scheelite-type AgIO4 was studied in HSE06, where its calculated least direct gap equals 2.02 eV and its calculated band gap with spin-orbit coupling equals 1.67 eV. Experimentally, it has a band gap of 1.69 eV (direct).

Within r2SCAN, SnCa3O3Te(0 1 0) (Pmn2_1, no. 31) is found to have a surface energy of 0.11 J/m2.

Within r²SCAN+rVV10, the (101) surface of TiZnSb2 (I-42d) (remark: perhaps lowered by a distortion) is found to have a surface energy of 0.29 J/m2.

Within HSE06 without dispersion (on r²SCAN+U+rVV10's structures), Mn(H2PO4)2 (C2/c) (scheme: MBD-FI, parts: layers) is found to have an exfoliation energy in HSE06 without a dispersion term of -1.5 meV/Å².

A neutral O vacancy in InAl(BO3)2 (R-3) was studied in r2SCAN, where its change of the net moment by a vacancy equals 0.00 μB.

Os2K2O9 (P-1, no. 2) was studied in r²SCAN+U, where its energy of formation equals -1.19 eV/atom.

Nb3Sb2Te5 (I-43m, no. 217) was studied in r²SCAN+rVV10, where its volume equals 24.0 Å³/atom.

CoAlO3 (R3c) was studied in r2SCAN, where its shear modulus equals 166 GPa and its Young's modulus equals 411 GPa.

Within r2SCAN, Bi6Au11ReSb12Te6 (P-3, no. 147) is found to have a volume of 26.4 Å³/atom.

Al3FeNbSc (P6_3mc, no. 186) was studied in r2SCAN, where its density equals 4.73 g/cm³, its cohesive energy equals 4.70 eV/atom and its states at Fermi level equals 0.513 per eV per atom.

Within r²SCAN+rVV10, PbY2F8 (C2/m) is found to have a shear modulus of 28 GPa and a Young's modulus of 76 GPa.

defect pyrochlore TaCsTeO6(0 1 0) (Imma, no. 74) was studied in r2SCAN, where its surface energy equals 1.27 J/m2.

Tl4TiS4 (P-43m) was studied in r²SCAN+rVV10, where its bulk modulus equals 28 GPa.

Al2MgCaSi2N6 (P1, no. 1) was studied in r2SCAN, where its energy of formation equals -1.47 eV/atom.

The (10-1) surface of Ba2PdSn (P21/m) was studied in r2SCAN, where its work function equals 2.17 eV.

Zn2Mg7As2Te6 (P-3m1, no. 164) was studied in HSE06, where its calculated least direct gap equals 1.61 eV.

Ti2TaCN2 (P4/nmm) was studied in r2SCAN, where its density equals 8.68 g/cm³, its energy above competing phases equals 37 meV/atom, its cohesive energy equals 7.24 eV/atom and its states at Fermi level equals 0.35 per eV per atom.

The (10-14) surface of MgPt3Al4 (R-3m) was studied in r2SCAN, where its surface energy equals 1.16 J/m2.

Ga2S3 (I-42d, no. 122) was studied in DD-RSH-CAM with spin-orbit coupling, where its calculated excess of the least direct gap over the band gap by DD-RSH-CAM equals 0.00 eV.

Within r²SCAN+U+rVV10, CoAl2O4 (P4122) is found to have a volume of 9.4 Å³/atom.

Within r²SCAN+U, Cu3Al4O8 (P-1) is found to have a net moment of 0.00 μB/atom.

Ga4Zn2CdGe3N10 (P2_1, no. 4) was studied in HSE06, where its calculated least direct gap equals 2.73 eV, its calculated band gap with spin-orbit coupling equals 2.73 eV, its density equals 6.25 g/cm³ and its energy above competing phases equals 38 meV/atom.

Within r²SCAN+rVV10, Th2CsAsP2 (P-3m1, no. 164) is found to have a shear modulus of 28 GPa and a Young's modulus of 73 GPa.

Y5Rh2Pd13 (P4/mmm) was studied in r2SCAN, where its net moment equals 0.00 μB/atom.